First-principles data

r2SCAN run on SiC [P6₃mc, hexagonal], Ge on Si's site at the Si core of the basal 90° Shockley partial, 4H polytype, Burgers vector 1/3⟨1-100⟩, line along ⟨11-20⟩, glide plane (0001), core structure: glide set, with the double-period reconstruction, one defect per 12.3 Å of line finished: dNN(Ge), bulk, q = 0 = 1.95 Å, Löwdin atomic charge on Ge in the bulk (q = 0) = 0.89 e, bulk defect relaxation volume (q = 0) = 3.0 Å³
r2SCAN run on AlSb [F4̄3m, cubic], Ge on Al's site at the Al core of the 30° Shockley partial, Burgers vector 1/6⟨112⟩, line along ⟨110⟩, glide plane (111), core structure: glide set, with its core atoms paired along the line, one defect per 17.5 Å of line finished: Ge nearest-neighbour distance at the dislocation core (q = +1) = 2.62 Å, Löwdin charge on Ge at the dislocation core in charge state +1 = -0.11 e, distance of the lowest-energy site from the dislocation core centre, charge state +1 = 0.6 Å, excess Voronoi volume of its most stable site in the clean dislocation core, for charge state +1 = -3.7 %